DFT results

YNiIn2 (Cmcm), (001) surface, 10.9 Å film; mBEEF (remark: doubtful: it includes the strain energy of another functional's geometry); surface energy γ: 1.35 J/m^2
triclinic La2IrAgZn (P-1); r2SCAN; unit-cell edge length a: 4.329 Å; b: 7.762 Å; c-axis length: 7.824 Å
cubic CrMnRuSb(110) slab (F-43m), 4.3 Å thick film; HSE06; electron work function: 4.14 eV
orthorhombic Y2Ni2Ga(010) slab (Immm), 13.2 Å thick film; LDA; electron work function: 4.01 eV
monoclinic ZrHf2Se5S (Cm); LDA (remark: doubtful: it includes the strain energy of another functional's geometry); excess enthalpy over a mechanical mixture of P-31m ZrHf2Se6 and P-31m ZrHf2S6: 1.109 meV per atom
monoclinic Hf2Zr2SnS10 (C2/m); PET-OMat-S+D3(BJ) (machine-learned potential); V/N: 21.9 Å³/atom
orthorhombic HgZn2S3(010) slab (Fdd2), 11.7 Å thick film; BEEF-vdW (remark: doubtful: it includes the strain energy of another functional's geometry); surface energy γ: 0.35 J/m^2
orthorhombic TaCoTe5 (Cmcm), 2D sheet, 1-layer slab; r2SCAN+rVV10; energy of cleavage: 0.43 J/m^2
monoclinic GeSe2 (C2/m), Bi(Se), 1 in every 24 substituted; r2SCAN+rVV10; substitution energy E_sub: 1.67 eV
cubic Li2BeGe (F-43m); MACE-MPA-0 (machine-learned potential); V/N: 12.0 Å³/atom
tetragonal Ti4Ag3(110) slab (I4/mmm), 4.1 Å thick film; r2SCAN+rVV10; average DOS within approximately ±0.2 eV of the Fermi level: 1.301 states/eV per atom
monoclinic KAg3Te2(110) slab (C2/m), 13.0 Å thick film; MS-B86bl; theoretical energy gap: 0.95 eV
GeTe, neutral Te vacancy in a sheet, 32-atom cell; r2SCAN; height difference Δz between the highest and lowest atoms: 1.578 Å; average outward displacement of the defect's nearest neighbors: -0.658 Å; maximum host-atom displacement: 0.671 Å
monoclinic La6Co2N(010) slab (C2/m), 3.8 Å thick film; HSE06; theoretical energy gap: 0.00 eV
Y2AgSe (Cmcm); r2SCAN; average DOS within approximately ±0.2 eV of the Fermi level: 0.504 states/eV per atom
CsRbAuCl (R3m), (11-20) surface, 7.2 Å film; r2SCAN+D3(BJ); theoretical energy gap: 3.15 eV
orthorhombic CrGa2Sb2(010) slab (Ibam), 11.7 Å thick film; TASK; magnetic moment: 0.59 Bohr magnetons per atom
trigonal YSc2N3 (P-3m1), Al(Sc), 1 in every 8 substituted; r2SCAN; unit-cell edge length a: 3.264 Å; c-axis length: 7.983 Å; ⟨dNN⟩ (dopant site, 6-fold coordination): 2.223 Å; lattice volume change on a per-atom basis: -1.927 %
hexagonal CaPt2(10-10) slab (P6_3/mmc), 9.3 Å thick film; r2SCAN+SOC; electron work function: 3.27 eV
rhombohedral InGaAl3Sb5 (R3m); HSE06; unit-cell edge length a: 4.412 Å; c-axis length: 54.03 Å; calculated density: 4.781 g/cc; mean nearest-neighbour distance: 2.679 Å; minimum interatomic distance: 2.650 Å
tetragonal CaAl4(100) slab (I4/mmm), 6.4 Å thick film; r2SCAN; theoretical energy gap: 0.00 eV
rhombohedral Te3As4 (R-3m), P(As) (3-fold site), 1 in every 16 substituted; r2SCAN (remark: doubtful: it includes the strain energy of another functional's geometry); substitution energy E_sub: 0.35 eV
Mn5Si3-type V5Si3; PBEsol+DMFT; max. long-lived d moment (PM state): 0.460 μB; largest instantaneous d-shell moment m_inst: 1.950 μB
PtCu4Ga (P-3m1), (10-10) surface, 10.8 Å film; r2SCAN; average DOS within approximately ±0.2 eV of the Fermi level: 0.334 states/eV per atom